formula	symmetry	system	functional	square root of the one-axis MSD of zinc atoms at 298 K calculated with the r²SCAN functional [Å]
Zn4CuY	P-6m2, No. 187	element: Zn	r2SCAN, harmonic	0.092